Calculated properties

crystal, system, method, remark, result
single gas-phase pair of neutral Ar and Br atoms, "lowest-energy electronic solution found, vs. two non-interacting atoms", scalar-relativistic Hartree-Fock, not checked against measurements, interatomic potential at 1.8 Å 8.201 eV; interatomic potential at 2 Å 4.386 eV; interatomic potential at 2.2 Å 2.347 eV; interatomic potential at 2.4 Å 1.255 eV; interatomic potential at 2.6 Å 0.667 eV; interatomic potential at 2.8 Å 0.351 eV
single gas-phase pair of neutral P and La atoms, "lowest-energy electronic solution found, vs. two non-interacting atoms", scalar-relativistic Hartree-Fock, not checked against measurements, interatomic potential at 0.6 Å 880.3 eV; interatomic potential at 0.7 Å 532.0 eV; interatomic potential at 0.8 Å 342.2 eV; interatomic potential at 0.9 Å 234.2 eV; interatomic potential at 1 Å 163.1 eV; interatomic potential at 1.1 Å 112.9 eV
single gas-phase pair of neutral K and Mo atoms, "lowest-energy electronic solution found, vs. two non-interacting atoms", scalar-relativistic MP2, not checked against measurements, interatomic potential at 0.35 Å 3929.8 eV; interatomic potential at 0.4 Å 2720.1 eV; interatomic potential at 0.45 Å 1944.1 eV; interatomic potential at 0.5 Å 1434.6 eV; interatomic potential at 0.6 Å 831.9 eV; interatomic potential at 0.7 Å 508.9 eV
single gas-phase pair of neutral Cd and In atoms, "lowest-energy electronic solution found, vs. two non-interacting atoms", scalar-relativistic ωB97M-V, not checked against measurements, interatomic potential at 1.4 Å 50.06 eV; interatomic potential at 1.5 Å 33.12 eV; interatomic potential at 1.6 Å 21.95 eV; interatomic potential at 1.8 Å 9.709 eV; interatomic potential at 2 Å 4.254 eV; interatomic potential at 2.2 Å 1.750 eV
single gas-phase pair of neutral O and Mo atoms, "lowest-energy electronic solution found, vs. two non-interacting atoms", scalar-relativistic CCSD(T), not checked against measurements, interatomic potential at 0.3 Å 2660.7 eV; interatomic potential at 0.35 Å 1805.3 eV; interatomic potential at 0.4 Å 1270.7 eV; interatomic potential at 0.45 Å 923.5 eV; interatomic potential at 0.5 Å 686.5 eV; interatomic potential at 0.6 Å 386.4 eV
an isolated pair of neutral Hf and Pb atoms, "lowest electronic state found, relative to the separate atoms", scalar-relativistic PBE0, "not checked against measurements; lacks spin-orbit coupling, which matters here", interatomic potential at 2 Å 3.576 eV; interatomic potential at 2.2 Å 0.055 eV; interatomic potential at 2.4 Å -1.355 eV
single gas-phase pair of neutral Ar and La atoms, "lowest-energy electronic solution found, vs. two non-interacting atoms", scalar-relativistic r2SCAN, not checked against measurements, interatomic potential at 0.25 Å 10372.8 eV; interatomic potential at 0.3 Å 6735.6 eV; interatomic potential at 0.35 Å 4536.5 eV; interatomic potential at 0.4 Å 3189.1 eV; interatomic potential at 0.45 Å 2323.6 eV; interatomic potential at 0.5 Å 1733.5 eV
single gas-phase pair of neutral B and Bi atoms, "lowest-energy electronic solution found, vs. two non-interacting atoms", scalar-relativistic ωB97M-V, "not checked against measurements; lacks spin-orbit coupling, which matters here", interatomic potential at 1.4 Å 8.761 eV; interatomic potential at 1.5 Å 4.679 eV; interatomic potential at 1.6 Å 2.021 eV; interatomic potential at 1.8 Å -0.618 eV; interatomic potential at 2 Å -1.786 eV
single gas-phase pair of neutral Ne and Sr atoms, "lowest-energy electronic solution found, vs. two non-interacting atoms", scalar-relativistic MP2, not checked against measurements, interatomic potential at 3 Å 0.164 eV; interatomic potential at 3.25 Å 0.105 eV; interatomic potential at 3.5 Å 0.063 eV
single gas-phase pair of neutral Li and Pb atoms, "lowest-energy electronic solution found, vs. two non-interacting atoms", scalar-relativistic r2SCAN, not checked against measurements, interatomic potential at 0.125 Å 10063.9 eV; interatomic potential at 0.15 Å 7139.3 eV; interatomic potential at 0.2 Å 3974.8 eV; interatomic potential at 0.25 Å 2466.2 eV; interatomic potential at 0.3 Å 1637.6 eV; interatomic potential at 0.35 Å 1127.7 eV
single gas-phase pair of neutral P and Ir atoms, "lowest-energy electronic solution found, vs. two non-interacting atoms", scalar-relativistic PBE0, "not checked against measurements; lacks spin-orbit coupling, which matters here", interatomic potential at 1.5 Å 5.342 eV; interatomic potential at 1.6 Å 0.675 eV; interatomic potential at 1.8 Å -3.496 eV; interatomic potential at 2 Å -4.104 eV
single gas-phase pair of neutral O and Pb atoms, "lowest-energy electronic solution found, vs. two non-interacting atoms", scalar-relativistic ωB97M-V, "not checked against measurements; lacks spin-orbit coupling, which matters here", interatomic potential at 0.9 Å 126.7 eV; interatomic potential at 1 Å 79.40 eV; interatomic potential at 1.1 Å 48.47 eV; interatomic potential at 1.2 Å 27.71 eV; interatomic potential at 1.3 Å 14.36 eV; interatomic potential at 1.4 Å 5.940 eV
single gas-phase pair of neutral Cs and Tl atoms, "lowest-energy electronic solution found, vs. two non-interacting atoms", scalar-relativistic PBE0, not checked against measurements, interatomic potential at 0.4 Å 9321.9 eV; interatomic potential at 0.45 Å 6550.7 eV; interatomic potential at 0.5 Å 4764.0 eV; interatomic potential at 0.6 Å 2668.6 eV; interatomic potential at 0.7 Å 1554.9 eV; interatomic potential at 0.8 Å 954.2 eV
single gas-phase pair of neutral Fe and Cs atoms, "lowest-energy electronic solution found, vs. two non-interacting atoms", scalar-relativistic r2SCAN, not checked against measurements, interatomic potential at 2.2 Å 0.493 eV; interatomic potential at 2.4 Å -0.216 eV; interatomic potential at 2.6 Å -0.618 eV
single gas-phase pair of neutral Li and Ag atoms, "lowest-energy electronic solution found, vs. two non-interacting atoms", scalar-relativistic CCSD(T), not checked against measurements, interatomic potential at 0.35 Å 832.1 eV; interatomic potential at 0.4 Å 583.2 eV; interatomic potential at 0.45 Å 419.3 eV; interatomic potential at 0.5 Å 309.1 eV; interatomic potential at 0.6 Å 179.3 eV; interatomic potential at 0.7 Å 110.1 eV
single gas-phase pair of neutral K and Bi atoms, "lowest-energy electronic solution found, vs. two non-interacting atoms", scalar-relativistic CCSD(T), not checked against measurements, interatomic potential at 0.4 Å 4241.2 eV; interatomic potential at 0.45 Å 3017.1 eV; interatomic potential at 0.5 Å 2211.4 eV; interatomic potential at 0.6 Å 1270.4 eV; interatomic potential at 0.7 Å 754.7 eV; interatomic potential at 0.8 Å 466.6 eV
an isolated pair of neutral Sr and Pd atoms, "lowest electronic state found, relative to the separate atoms", scalar-relativistic r2SCAN, not checked against measurements, interatomic potential at 0.7 Å 864.9 eV; interatomic potential at 0.8 Å 524.9 eV; interatomic potential at 0.9 Å 315.3 eV; interatomic potential at 1 Å 191.1 eV; interatomic potential at 1.1 Å 117.7 eV; interatomic potential at 1.2 Å 73.28 eV
single gas-phase pair of neutral C and Kr atoms, "lowest-energy electronic solution found, vs. two non-interacting atoms", scalar-relativistic PBE0, not checked against measurements, interatomic potential at 0.9 Å 71.56 eV; interatomic potential at 1 Å 44.45 eV; interatomic potential at 1.1 Å 27.52 eV; interatomic potential at 1.2 Å 17.07 eV; interatomic potential at 1.3 Å 10.63 eV; interatomic potential at 1.4 Å 6.649 eV
an isolated pair of neutral V and Re atoms, "lowest electronic state found, relative to the separate atoms", scalar-relativistic CCSD(T), not checked against measurements, interatomic potential at 0.9 Å 211.5 eV
single gas-phase pair of neutral F and Lu atoms, "lowest-energy electronic solution found, vs. two non-interacting atoms", scalar-relativistic Hartree-Fock, not checked against measurements, interatomic potential at 0.5 Å 927.5 eV; interatomic potential at 0.6 Å 505.2 eV; interatomic potential at 0.7 Å 280.7 eV; interatomic potential at 0.8 Å 159.8 eV; interatomic potential at 0.9 Å 93.88 eV; interatomic potential at 1 Å 56.16 eV
an isolated pair of neutral H and Ni atoms, "lowest electronic state found, relative to the separate atoms", scalar-relativistic MP2, not checked against measurements, interatomic potential at 0.05 Å 5569.5 eV; interatomic potential at 0.07 Å 3513.3 eV; interatomic potential at 0.1 Å 2072.9 eV; interatomic potential at 0.125 Å 1458.5 eV; interatomic potential at 0.15 Å 1077.1 eV; interatomic potential at 0.2 Å 635.8 eV
single gas-phase pair of neutral Be and V atoms, "lowest-energy electronic solution found, vs. two non-interacting atoms", scalar-relativistic PBE0, not checked against measurements, interatomic potential at 0.7 Å 86.33 eV; interatomic potential at 0.8 Å 50.99 eV; interatomic potential at 0.9 Å 30.32 eV; interatomic potential at 1 Å 18.60 eV; interatomic potential at 1.1 Å 12.07 eV; interatomic potential at 1.2 Å 8.418 eV
an isolated pair of neutral Zn and I atoms, "lowest electronic state found, relative to the separate atoms", scalar-relativistic MP2, not checked against measurements, interatomic potential at 2.2 Å -1.126 eV; interatomic potential at 2.4 Å -1.469 eV
single gas-phase pair of neutral Kr and Tl atoms, "lowest-energy electronic solution found, vs. two non-interacting atoms", scalar-relativistic Hartree-Fock, "not checked against measurements; lacks spin-orbit coupling, which matters here", interatomic potential at 3 Å 0.403 eV; interatomic potential at 3.25 Å 0.195 eV; interatomic potential at 3.5 Å 0.093 eV